Calculated properties

DFT-PBE run on Ga6Al2NAs7 [P3m1] (remark: doubtful: it includes the strain energy of another functional's geometry) finished: formation enthalpy = -0.3 eV atom⁻¹